Calculated properties

Task: estimate the DFT (r2SCAN) result for the (10-11) surface of LiAgCl2 [R-3m].
Answer: surface formation energy 0.28 J m⁻²

Q: What does hybrid DFT (HSE06) give for Ru3YO9 [No. 36]?
A: The calculated minimum direct band gap is 0.78 eV.